{"compound": "monoclinic Sr₂Ru₃O₁₀(100)/fcc Cu(111), lattice match 2", "method": "r2SCAN+rVV10", "work of separation [J/m²]": 1.45, "shortest distance across [Å]": 1.89, "contact potential [eV]": -0.676}
{"compound": "cubic MgTe₂(100)/tetragonal BaS₃(001)", "method": "r2SCAN+rVV10", "work of separation [J/m²]": 0.646, "shortest distance across [Å]": 2.56, "interface dipole [eV]": 0.0785}
{"compound": "inverse perovskite Ti₃AlN(100)/rhombohedral RbErS₂(0001), lattice match 2", "method": "r2SCAN+rVV10", "remark": "this method failed a lab check: work of separation", "work of separation [J/m²]": 0.281}
{"compound": "RuO₂(110)/single-layer WS₂ contact", "method": "r2SCAN+rVV10 with HSE06 band edges", "remark": "this method failed a lab check: a barrier's change between two contacts, against spectra", "electron barrier [eV]": 1.49, "hole barrier [eV]": 0.572}
{"compound": "ScPdSn", "space_group": "P-62c", "method": "r²SCAN", "volume [Å³/atom]": 19.4}
{"compound": "tetragonal GeO₂(100)/orthorhombic Ag₂SiO₃(001)", "method": "r2SCAN+rVV10", "work of separation [J/m²]": 0.985, "shortest distance across [Å]": 1.85, "interface dipole [eV]": 2.48}
{"compound": "ZrO₂(−111) (baddeleyite type)/Pt(001) interface", "method": "r2SCAN+rVV10", "remark": "this method failed a lab check: a work of adhesion's change between two substrates", "work of separation [J/m²]": 1.39, "work of adhesion (at most twice the metal's surface energy) [J/m²]": 1.39, "contact angle [degrees]": 116}
{"compound": "I41/amd YVO4(110) on P63mc AlN(10-10)", "method": "r2SCAN+rVV10 with HSE06 band edges", "valence offset (film less substrate) [eV]": -2.39, "conduction offset (film less substrate) [eV]": -3.58}
{"compound": "P-3m1 Cs2PtC2(10-10) on Fd-3m Si(100)", "method": "r2SCAN+rVV10", "work of separation [J/m²]": 0.785, "shortest distance across [Å]": 2.40, "interface dipole [eV]": -3.78}
{"compound": "MgCu2-type YPt₂(100)/cubic RuS₂(100)", "method": "r2SCAN+rVV10", "remark": "this method failed a lab check: work of separation", "work of separation [J/m²]": 2.48}
{"compound": "orthorhombic OsP₂(001)/tetragonal CuGaS₂(101)", "method": "r2SCAN+rVV10", "work of separation [J/m²]": 1.61, "shortest distance across [Å]": 2.25, "interface dipole [eV]": 0.291}
{"compound": "tetragonal V₈N(100)/tetragonal CuGaTe₂(110)", "method": "r2SCAN+rVV10", "shortest distance across [Å]": 2.31, "interface dipole [eV]": 0.735}